| Compound | Space group | System | Functional | Remark | Result |
|---|---|---|---|---|---|
| wurtzite BeO | - | Li–H defect pair (Li(Be)–H(i)), charge 0, Cs symmetry, local vibrational mode: the only one, mainly a stretch of O-H | RPBE at r2SCAN's lattice | rough, as the stretch pulls hard on its neighbours | harmonic wavenumber 3518 cm-1 |
| amorphous InGaZnO4 with 6.9 OH per nm² | - | band of the bend of OH bonded to Ga and Ti (the lower in wavenumber of 2 such; one mode per cell) at the reacting site after the step O-H* + TiCl4 → O-TiCl3* + HCl, 1.2 nm² cell | DFT-PBEsol | such values missed their lab check in r2SCAN+rVV10; one small patch, and a learned potential made the glass; the product may have lower forms | harmonic wavenumber 560 cm-1 |
| α-cristobalite SiO2(101) with 4.9 single silanols per nm² | - | band of the rock of CH3 bonded to C (mixed with the C-C stretch of CH3 bonded to C; the 2nd highest in wavenumber of 3 such; 2 modes per cell) at the reacting site after the step O-HfCl3* + iPrOH → O-HfCl2(OiPr)* + HCl (earlier: HfCl4 binds at O-H and loses Cl as HCl), 1.6 nm² cell | r2SCAN+rVV10 | such values missed their lab check in r2SCAN+rVV10; the product may have lower forms | harmonic wavenumber (intensity-weighted mean) 925 cm-1; harmonic wavenumber with D in place of H 701 cm-1 |
| monoclinic HfO2 | P21/c | Si–vacancy defect pair (Si(Hf)–V(Hf)), charge -3, C1 symmetry, local vibrational mode: the 2nd highest of 3, mainly a stretch of O-Si | HSE06 at r2SCAN's lattice | its lab check passed, but had no case like this | harmonic wavenumber 1028 cm-1 |